First-principles data

SiBCN (amorphous, 8 at% H, model formula Si$_{28}$B$_{24}$N$_{54}$C$_8$H$_{10}$), one He atom
functional: r²SCAN+rVV10
remark: not checked against measurements; the glass is a bond-switching model
median over 5 cells of the minimum solution energy (relative to the free gas, negative if bound): -0.05 eV
ΔE$_{sol}$ with ZPE (most stable site, relative to the free gas, < 0 if bound, median of 5 cells): -0.03 eV

monoclinic HfO2 in P21/c, interstitial N next to interstitial N, charge +1, spin 1/2, about C1 symmetry, nucleus: O with 1 N at 1.38 Å and 3 Hf at 2.12 to 2.52 Å, 1.38 Å from the atom with the most spin
functional: r²SCAN on HSE06 geometries
remark: this charge is never the stable one; in a test radical the isotropic part was over 25% off the all-electron value
¹⁷O isotropic hyperfine coupling constant: -18.9 MHz
electron–nuclear dipolar coupling constant T for ¹⁷O (A∥ = A$_{iso}$ + 2T): -22.0 MHz

aqueous cleavage of the Si-C bond of Si(OH)3-CH2OH (a cluster model of a low-k film, as made or after a plasma) by F⁻, associative pathway, 3 additional explicit waters, etchant concentration 1 mol/L
functional: LC-ωPBE-D3(BJ)/SMD//B3LYP-D4
remark: this method missed its lab check
Gibbs free energy barrier at 25 °C (largest rise from the reactants or any preceding minimum): 157.6 kJ mol⁻¹
lg(k/s⁻¹) per bond from Eyring theory at 25 °C and c(etchant) = 1 mol/L: -14.8

aqueous oxidation of the Si-C bond of Si(OH)3-CH2SiH3 (a cluster model of SiC or SiCO) by peracetic acid, 3 additional explicit water molecules, 1 M etchant, stepwise oxidation
functional: LC-ωPBE-D3(BJ)/SMD//B3LYP-D4
remark: this method missed its lab check
free energy of the pre-reaction complex with respect to the isolated reactants at 25 °C: 17.5 kJ mol⁻¹
G(TS1) − G(separated reactants) for Si–O bond formation with H transfer at 25 °C: 101.1 kJ mol⁻¹
Gibbs free energy of the intermediate (adduct) relative to the separated reactants at 25 °C: 58.1 kJ mol⁻¹
Gibbs energy of the second transition state relative to the separated reactants (C-O forms, Si-C breaks, O-O breaks and 3 H transfers, 25 °C): 181.0 kJ/mol
G(product complex) − G(separated reactants) at 25 °C: -298.8 kJ mol⁻¹

the reaction SiClCH3* → SiCH3* + Cl* on Si-terminated NiSi2(111)
functional: harmonic transition-state theory on rev-vdW-DF2
remark: this method missed its lab check on barriers
base-10 logarithm of the forward reaction rate constant in s⁻¹ at 200 °C: 10.6
base-10 logarithm of the forward reaction rate constant in s⁻¹ at 300 °C: 11.0
base-10 logarithm of the forward reaction rate constant in s⁻¹ at 400 °C: 11.2
log10(k$_{rev}$/s⁻¹) at 300 °C, per site at unit coverages: 8.8

layer of adsorbed P atoms on Ni/Si-terminated NiSi(010) (lattice parameters b < a < c), cell cross-section 1.16 nm^2
functional: rev-vdW-DF2
eΦ at an adsorbate coverage of 14.7 per nm²: 4.93 eV
mean Bader charge per adsorbate at 14.7 per nm²: -0.23 e

substitutional nitrogen impurity (N_O) in amorphous Ga$_2$O$_3$, in place of an O atom that had three Ga neighbors at 1.81, 1.87 and 1.92 Å, Fermi level at the bottom of the conduction band, with 1/2 N$_2$ and 1/2 O$_2$ as references
functional: DFT-r2SCAN
remark: a learned potential made the glass; not checked against measurements, and a related check on crystals missed; one site in one model
E$_{form}$, charge state +1: 6.37 eV
E$_{form}$, charge state -1: 3.42 eV

Si(100)-(2×1) with the dangling bond of every dimer atom saturated by one H, C atom (in C10H24MoN3; bonded to 3 H and C; one of 6 alike) of the adsorbed product of the step Si-H* + Mo(NtBu)2(NMe2)2 → Si-Mo(NtBu)2(NMe2)* + HNMe2, adsorbate coverage of 0.85 per nm²
functional: HSE06 ΔSCF on r²SCAN+rVV10 geometries
remark: not checked against measurements; the product may have lower forms
core-level C 1s binding-energy shift (relative to C bonded to 3 H and C in gaseous Mo(NtBu)2(NMe2)2): -0.35 eV